Computed values

| Compound | Symmetry | System | Theory | Remark | Mean transverse strain [%] |
|---|---|---|---|---|---|
| Sr2FeO2F2 | I4/mmm, no. 139 | -1.2% [110] uniaxial strain | DFT (r2SCAN) | - | 0.281 |
| VCo3Al2 | P4/mmm, no. 123 | -1.2% [001] uniaxial strain | DFT-PBEsol | - | 0.486 |
| SnGe3 | P3m1 | -3% uniaxial strain along [11-20] | DFT (r2SCAN) | - | 0.597 |
| Fe2CuAl3 | P4/mmm, no. 123 | -0.75% [110] uniaxial strain | DFT-PBEsol | - | 0.191 |
| TiSiC2 | R3m, no. 160 | -1% [0001] uniaxial strain | DFT (r2SCAN) | - | 0.215 |
| Cd3HgS2Te2 | P3m1 | +1% uniaxial strain along [0001] | DFT (r2SCAN) | - | -0.306 |
| RbMgAgTe2 | I-4m2, no. 119 | +1% [001] uniaxial strain | DFT (r2SCAN) | - | -0.194 |
| Ga4AlBN6 | R3, no. 146 | -1% [0001] uniaxial strain | DFT (r2SCAN) | - | 0.199 |
| Pb4CdSTe4 | R-3m, no. 166 | +1% [1-100] uniaxial strain | hybrid DFT (HSE06) | - | -0.341 |
| Zn3S2Te | I-4m2 | -1.5% uniaxial strain along [001] | DFT (r2SCAN) | - | 0.528 |
| chalcopyrite CuBSe2 | - | -1.5% [001] uniaxial strain | DFT (r2SCAN) | - | 0.528 |
| HfSnS2Te2 | P3m1, no. 156 | +1% [11-20] uniaxial strain | r2SCAN+D3(BJ) | - | -0.279 |
| YBaCuFeO5 | P4mm | +1% uniaxial strain along [001] | DFT (r2SCAN) | not the ground state | -0.160 |
| rhombohedral BaBiO3 | R-3, no. 148 | +0.8% [0001] uniaxial strain | DFT (r2SCAN) | - | -0.221 |
| Ga2Al2N3P | P3m1, no. 156 | +2.4% [1-100] uniaxial strain | DFT-PBEsol | - | -0.606 |
| WMoS3Se | P3m1, no. 156 | +2.4% [0001] uniaxial strain | r2SCAN+D3(BJ) | - | -0.071 |
| Cs3Ag2Cl2Br3 | I4/mmm | -1% uniaxial strain along [110] | DFT (r2SCAN) | - | 0.214 |
| CoSn2 | I4/mcm, no. 140 | -3% [110] uniaxial strain | DFT (r2SCAN) | - | 0.814 |
| InGaBP3 | P3m1 | -2% uniaxial strain along [0001] | DFT-PBEsol | - | 0.536 |
| Pd8Te | I4/mmm | -1% uniaxial strain along [001] | DFT (r2SCAN) | - | 0.448 |
| RhCu2Ga | P4/mmm, no. 123 | +2% [110] uniaxial strain | DFT (r2SCAN) | - | -0.571 |
| dhcp Pd | - | -1.6% [11-20] uniaxial strain | DFT (r2SCAN) | - | 0.656 |
| alpha-Ge3N4 | - | -2.4% [11-20] uniaxial strain | DFT (r2SCAN) | - | 0.643 |
| Sn2PtS3Se3 | P3m1, no. 156 | +2.4% [0001] uniaxial strain | r2SCAN+D3(BJ) | - | -0.190 |
| calcite-type GaBO3 | - | -0.8% [0001] uniaxial strain | DFT-PBEsol | - | 0.150 |
| CoNi5 | P4/mmm, no. 123 | +0.8% [110] uniaxial strain | DFT (r2SCAN) | - | -0.297 |
| In2GaN3 | P-3m1, no. 164 | -0.75% [0001] uniaxial strain | DFT (r2SCAN) | - | 0.152 |
| stannite Cu2ZnSiTe4 | - | -1.5% [110] uniaxial strain | DFT (r2SCAN) | - | 0.420 |
| β-BeO | - | -1% [001] uniaxial strain | DFT (r2SCAN) | - | 0.232 |
| wurtzite ZnS | - | +2.25% [1-100] uniaxial strain | DFT (r2SCAN) | - | -0.627 |
| Mg3ZnO4 | P3m1, no. 156 | +2% [0001] uniaxial strain | DFT (r2SCAN) | - | -0.508 |
| Sr4Sc4In3Ga | I4mm, no. 107 | -2% [110] uniaxial strain | DFT-PBEsol | - | 0.603 |